Calculated properties

## HCO adsorbed on Ru(0001) precovered with 1.3 cod per nm², 1.59 nm² cell, cod: 1,5-cyclooctadiene
optB88-vdW//rev-vdW-DF2 results
remark: the same calculation in rev-vdW-DF2 missed its lab check on clean surfaces; an adsorbed state may be short-lived; the clean surface's cell may differ in width
change in adsorption energy from the clean surface (positive if weaker): -0.04 eV

## CH₃C(O)₂CHC(CH₂)O* + O* → CH₃C(O)₂CC(CH₂)O* + OH* on Mo(111)
harmonic transition-state theory on RPBE//rev-vdW-DF2 results
log10 of the forward rate constant in s⁻¹ (200 °C, per site at unit coverages): -2.8
log10 of the forward rate constant in s⁻¹ (300 °C, per site at unit coverages): 0.0
log10 of the forward rate constant in s⁻¹ (400 °C, per site at unit coverages): 2.0
log10 of the backward rate constant in s⁻¹ (300 °C, per site at unit coverages): 3.4

## a single Cu adatom on monolayer WSe2 under 3% of biaxial tension
transition-state theory on r²SCAN+rVV10 results
remark: this method missed its lab check on barriers
rate per path of hopping in the easiest direction (25 °C): 4.8e+07 s⁻¹
rate per path of hopping in the easiest direction (100 °C): 4.9e+08 s⁻¹
rate per path of hopping in the easiest direction (250 °C): 6.9e+09 s⁻¹
rate per path of hopping in the easiest direction (400 °C): 3e+10 s⁻¹

## amorphous AlF3, reaction Al* + NH3(g) → Al(NH3)* at a top Al atom (originally bonded to 5 F), 1.39 nm² cell
RPBE//r²SCAN+rVV10 results
remark: not checked against measurements; a state may be metastable; one site of one small amorphous model
reaction energy of the ligand's uptake: -1.06 eV